Simulation summary

DFT (r2SCAN) gives dysprosium disulfide (DyS2) in P4/nmm a wavelength (dip in reflectance) of 440 nm and a reflectance (dip in reflectance) of 13 %.
DFT (r2SCAN) predicts that SnCu4Sr2Ge3 in P-4m2 has a wavelength (dip in reflectance) of 460 nm and a reflectance (dip in reflectance) of 28 %.
DFT (r2SCAN) gives La4Si2Sb in I-42d a wavelength (dip in reflectance) of 580 nm and a reflectance (dip in reflectance) of 40 %.
r2SCAN+rVV10 gives La3Se2S in Immm a wavelength (dip in reflectance) of 550 nm and a reflectance (dip in reflectance) of 19 %.
DFT (r2SCAN) predicts that TiFe3Co4 in Pmmm has a wavelength (dip in reflectance) of 480 nm and a reflectance (dip in reflectance) of 55 %.
r2SCAN+U gives V4KO10 in Cmcm a wavelength (dip in reflectance) of 670 nm and a reflectance (dip in reflectance) of 12 %.
DFT (r2SCAN) gives GaTh2 in I4/mcm a wavelength (dip in reflectance) of 610 nm and a reflectance (dip in reflectance) of 70 %.
DFT (r2SCAN) predicts that Cr4Mo5V in P4/mmm has a wavelength (dip in reflectance) of 470 nm and a reflectance (dip in reflectance) of 58 %.
DFT (r2SCAN) gives Rh2UGe2 in I4/mmm a wavelength (dip in reflectance) of 500 nm and a reflectance (dip in reflectance) of 42 %.
DFT (r2SCAN) gives Rh5Sc6 in Immm a wavelength (dip in reflectance) of 430 nm and a reflectance (dip in reflectance) of 35 %.
DFT (r2SCAN) predicts that Al4V8C3N in P-3m1 has a wavelength (dip in reflectance) of 650 nm and a reflectance (dip in reflectance) of 40 %.
DFT (r2SCAN) gives AgRuY2 in Fm-3m a wavelength (dip in reflectance) of 400 nm and a reflectance (dip in reflectance) of 40 %.
DFT (r2SCAN) gives Ga2Cu5Sc in P4/mmm a wavelength (dip in reflectance) of 400 nm and a reflectance (dip in reflectance) of 46 %.
r2SCAN+rVV10 gives Cu2Tl2GeTe4 in Fmm2 a wavelength (dip in reflectance) of 500 nm and a reflectance (dip in reflectance) of 39 %.
DFT (r2SCAN) gives Ni2In-type europium(II) hydride a wavelength (dip in reflectance) of 450 nm and a reflectance (dip in reflectance) of 11 %.
DFT (r2SCAN) predicts that copper(I) phosphide (Cu3P) in P-3m1 has a wavelength (dip in reflectance) of 400 nm and a reflectance (dip in reflectance) of 41 %.
DFT (r2SCAN) gives ZnAuNb in I4mm a wavelength (dip in reflectance) of 470 nm and a reflectance (dip in reflectance) of 48 %.
DFT (r2SCAN) gives Ga3Cu2Mg2 in C2/m a wavelength (dip in reflectance) of 500 nm and a reflectance (dip in reflectance) of 65 %.
r2SCAN+rVV10 gives Y4CaTe5 in I4/m a wavelength (dip in reflectance) of 510 nm and a reflectance (dip in reflectance) of 9 %.
DFT (r2SCAN) gives ZrTi3 in Pmm2 a wavelength (dip in reflectance) of 390 nm and a reflectance (dip in reflectance) of 55 %.
DFT (r2SCAN) gives Ga3In2 in R-3m a wavelength (dip in reflectance) of 570 nm and a reflectance (dip in reflectance) of 82 %.
DFT (r2SCAN) gives MgCa2 in P4/mmm a wavelength (dip in reflectance) of 470 nm and a reflectance (dip in reflectance) of 53 %.
DFT (r2SCAN) gives Pd9Ti2Sb in P4/mmm a wavelength (dip in reflectance) of 470 nm and a reflectance (dip in reflectance) of 60 %.
r2SCAN+rVV10 gives Y8BTe3Se3 in R-3m a wavelength (dip in reflectance) of 400 nm and a reflectance (dip in reflectance) of 22 %.
DFT (r2SCAN) gives Sm3Ni6Ga2 in Im-3m a wavelength (dip in reflectance) of 390 nm and a reflectance (dip in reflectance) of 47 %.
DFT (r2SCAN) predicts that AuAgHf2 in Pmma has a wavelength (dip in reflectance) of 580 nm and a reflectance (dip in reflectance) of 48 %.
DFT (r2SCAN) gives HfPd2Sb in P6_3/mmc a wavelength (dip in reflectance) of 440 nm and a reflectance (dip in reflectance) of 41 %.
DFT (r2SCAN) gives Pt2Rh7 in P-31m a wavelength (dip in reflectance) of 400 nm and a reflectance (dip in reflectance) of 74 %.
DFT (r2SCAN) gives PtSr in Cmcm a wavelength (dip in reflectance) of 520 nm and a reflectance (dip in reflectance) of 40 %.
DFT (r2SCAN) predicts that In4Pd4Ba3 in Immm has a wavelength (dip in reflectance) of 520 nm and a reflectance (dip in reflectance) of 42 %.
DFT (r2SCAN) gives SnRu2Mg in P4/mmm a wavelength (dip in reflectance) of 660 nm and a reflectance (dip in reflectance) of 32 %.
DFT (r2SCAN) gives ScAgTe2O8 in Cmmm a wavelength (dip in reflectance) of 520 nm and a reflectance (dip in reflectance) of 13 %.